DFT results

* Pd6Sb2P (P-62m): HSE06 electronic density of states near the Fermi level (within about 0.2 eV) 0.440 states/eV per atom
* Ti4GeSb7 (Pm), neutral Sb vacancy (site 3 of 7), 24-atom cell, from the pure elements: MACE-MPA-0 (machine-learned potential) formation enthalpy 1.77 eV
* ZnPt6Sc (P4/mmm): r2SCAN+SOC electronic density of states near the Fermi level (within about 0.4 eV) 0.657 states/eV per atom
* NiCr2B2 (Immm), Pt_{Ni} center, substitution level 1/7: HSE06 electronic density of states near the Fermi level (within about 0.4 eV) 0.356 states/eV per atom